First-principles data

Within DFT-LDA, (Ca, O)-codoped Al<sub>0.75</sub>Sc<sub>0.25</sub>N in the layered hexagonal structure (buckling fixed at zero, 2.08% cation and 2.08% anion substitution, respectively) (zero pressure, one Al<sub>35</sub>Sc<sub>12</sub>CaN<sub>47</sub>O SQS) (remark: not checked against measurements) is found to have a lattice constant a of 3.387 Å and a lattice constant c of 4.217 Å.
a bilayer of GaSe-type GaInSe2 (Se-In-Ga-Se from the bottom) on GaSe-type GaInSe2 (Se-Ga-In-Se from the bottom) in AbbA CbbC stacking (anion positions in capital letters, lowest atomic plane first) was studied in rev-vdW-DF2 with spin-orbit coupling (remark: not checked against measurements), where its valence band maximum relative to the vacuum above (at 0.19 of the way from Γ to K) equals -5.636 eV, its share of the valence band maximum on layer 1 from the bottom equals 50 %, its share of the valence band maximum on layer 2 from the bottom equals 50 %, its conduction band minimum relative to the vacuum above (at Γ) equals -4.715 eV, its share of the conduction band minimum on layer 1 from the bottom equals 50 % and its share of the conduction band minimum on layer 2 from the bottom equals 50 %.
Within r²SCAN, an In atom (with a share of the trapped electrons; neighbours O at 2.10, 2.13, 2.17 and 2.22 Å; nearest metal Zn at 2.98 Å; 1.97 Å from the defect) at an O vacancy (charge 0; the missing O was bonded to 3 In and 1 Zn; nearest metals In at 2.0 Å, In at 2.2 Å, In at 2.5 Å, Zn at 3.3 Å and In at 3.5 Å) in amorphous In-Zn mixed oxide with a molar In-to-Zn ratio of 5:1 (remark: such values missed their lab check, which had only other elements; a learned potential made the glass; it may ionize in a larger cell) is found to have a quadrupole coupling C_Q of ¹¹⁵In of 193 MHz and a field-gradient asymmetry η of 0.12.
the entrance complex for the Al(CH<sub>3</sub>CH)(C<sub>2</sub>H<sub>5</sub>)<sub>2</sub> + HBr abstraction channel of the gas-phase Br + Al(C<sub>2</sub>H<sub>5</sub>)<sub>3</sub> reaction (doublet spin state) was studied in ωB97M-V//ωB97X-D3(BJ) (remark: not checked against measurements), where its enthalpy at 298 K relative to the separated reactants equals -165.6 kJ/mol.
*CH<sub>3</sub>CH<sub>2</sub>OH → *CH<sub>3</sub>CHOH + *H on Mo(110) predosed with iodine to 5.3 atoms nm⁻² (A = 1.12 nm²) was studied in optB88-vdW//rev-vdW-DF2 (remark: not checked against measurements; the layer rearranges into a higher form than its reference, and a lower one may exist), where its reaction energy (each species adsorbed separately) equals 0.46 eV.
The band of the bend of SiH bonded to three Si (4 modes per cell) beside the reacting site before the step AsH3(g) → AsH2* + H* (at two bonded surface atoms (bare Si and bare Si)) on otherwise hydrogen-covered silicon (110) face (simulation cell of 1.3 nm²) was studied in r2SCAN+rVV10, where its harmonic wavenumber (intensity-weighted mean) equals 626 cm-1 and its harmonic wavenumber with D in place of H equals 468 cm-1.
An O atom (in C4H9O; bonded to C, and to Hf of the surface) of reacted tBuOH (split into C4H9O (on Hf) and H (on O)) on bare, unpassivated (-111) surface of the monoclinic polymorph of HfO<sub>2</sub> (coverage 0.76 × 10¹⁴ cm⁻²) was studied in r2SCAN on r2SCAN+rVV10 geometries (remark: other products may be lower), where its Bader charge of O (ground state) equals -1.23 e, its Bader charge of O (with the core hole, counting its charge) equals -0.72 e and its adsorbate's gain of Bader electrons with the core hole (which overstates the charge transfer) equals 0.28.
a shorted capacitor of polar (Pca21) Hf0.5Zr0.5O2 (001) between Ti-ended TiN(111) electrodes (8 cation planes thick, ordered alloy, rock-salt TiN strained to fit the film, abrupt single-domain model, polarization counted from cubic fluorite, with Nb in place of all the outermost cations and 1/2 O added for each outermost cation at its top interface, polarized away from the top interface) was studied in r2SCAN+rVV10 (remark: the same calculation in HSE06 missed its lab check; the film became distorted at an interface), where its electron barrier (interface that the polarization points away from) equals 1.63 eV, its electron barrier (interface that the polarization points toward) equals 0.35 eV, its hole barrier (interface that the polarization points away from) equals 2.95 eV and its hole barrier (interface that the polarization points toward) equals 4.22 eV.